Formula; Symmetry; Functional; Volume [Å³/atom]
Pb2ZrNbO6; P4/mmm; SevenNet-l3i5 (machine-learned potential); 14.4